At the r2SCAN+rVV10 level, the Ti3Zn2O(310) surface (P4132, No. 213) shows a work function of 3.9 eV.